TiRu2RhAl2 [Cmmm] (-1.2% uniaxial strain along [010]) was studied in DFT-r2SCAN, where its maximum first-shell Ru–neighbour separation r_max equals 2.632 Å and its average lateral strain equals 0.355 %.